Calculations on interstitial H near the interface of nitrided SiO2 on 4H-SiC(11-20) (2.1 Å into the amorphous SiO2 from interface 1, bonded to 1 N at charge +1, bonded to 1 Si at charge -1) with r²SCAN (remark: one site in one model; its depth differs with its charge; the same calculation in HSE06 missed its lab check) yield an ε(+1/-1) − E_VBM, 4H-SiC of 2.19 eV.